crystal, space group, case, method, remark, result
alpha-quartz SiO2, P3221, "Sn on Si's site, charge 0", r²SCAN, -, ⟨q_Bader⟩ over 4 O atoms at 1.9 Å from the defect centre -1.43 e; ⟨q_Bader⟩ over 4 Si atoms at 3.2 Å from the defect centre 3.22 e; ⟨q_Bader⟩ over 6 O atoms at 3.5 Å from the defect centre -1.62 e; Bader charge on a single O atom at 4.0 Å from the defect centre -1.61 e
"hydroxylated monoclinic HfO₂(1̄11) surface (2.3 terminal OH/nm², 2.3 bridging OH/nm²)", -, "surface O atom (bonded to Hf, and to Hf of the adsorbate; accepting an H bond from O; level with the adsorbate-free surface's top heavy atom) beside the adsorbed product of the step O-Hf(NMe2)3* + H2O → O-Hf(NMe2)2(OH)* + HNMe2 (earlier: Hf(NMe2)4 binds at O-H and loses NMe2 as HNMe2), θ = 0.76 nm⁻²", r2SCAN on r2SCAN+rVV10 geometries, the product may have lower forms, ground-state partial charge on O from Bader analysis -1.25 e; q_Bader(O) with the core hole (hole charge included) -0.75 e